Calculated properties

[GGA-PBEsol] In2N7Sc5 [Immm]: a = 3.211 Å, cell length b = 4.532 Å, c = 22.32 Å
[r2SCAN+D3(BJ)] CdCl2 [R-3m], sheet, 1-layer slab (remark: doubtful: it includes the strain energy of another functional's geometry): enthalpy of formation = -1.4 eV/atom
[GGA-PBE] AsIn2P [Pmm2], neutral arsenic-site vacancy (site 3 of 3), cell size N_atoms = 24: average outward displacement of the defect's nearest neighbors = -0.153 Å, displacement d_max of the most displaced host atom = 0.760 Å
[r²SCAN] orthorhombic F2Pb(010) surface, 5.8 Å slab (remark: doubtful: it includes the strain energy of another functional's geometry): surface formation energy = 0.4 J m-2
[BLYP] LaO3Y [P-3m1], nitrogen on the oxygen site (next to 4 Y), 5.56% N substitution: total spin moment m_s of the cell = 1.002 Bohr magnetons, maximum site-projected spin moment = 0.431 Bohr magnetons
[PET-OMat-S+D3(BJ) (machine-learned potential)] GeSSe5Sn2, antimony on the tin site (next to 2 S and 4 Se) in a sheet, 1/6 substitution: substitutional energy = 0.8 eV
[GGA-PBEsol] Ga4NP3 [P3m1] (remark: doubtful: it includes the strain energy of another functional's geometry): enthalpy of formation = -0.3 eV/atom
[GGA-PBE] HfSe2, sheet: ionization energy = 5.6 eV
[r²SCAN] Ge2SiSn [Pmm2]: calculated bandgap energy = 0.0 eV
[GGA-PBEsol] NbRu3 [P4/mmm], nickel on the ruthenium site (site 2 of 2), -1.6% biaxial strain in the (001) plane, 1/24 doping: substitutional energy = -0.3 eV
[GGA-PBE] CdHgTe2(11-20) surface [P3m1], 7.0 Å slab: electron affinity (EA) = 4.0 eV
[HSE] AsCd2O6P, sheet (remark: doubtful): electron affinity (EA) = 5.6 eV
[GGA-PBEsol] cubic ClCsO4(001) surface, 16.2 Å slab: electron affinity (EA) = 1.6 eV
[DFT-LDA] Mg3O4Zn(100) surface [I4/mmm], 10.7 Å slab: calculated lowest direct bandgap = 2.952 eV
[rVV10] beta-Cl2Mg, sheet, 1-layer slab: ionization energy = 8.3 eV
[HSEsol] AsBeNa(11-20) surface [P6_3/mmc], 5.7 Å slab: calculated bandgap energy = 1.9 eV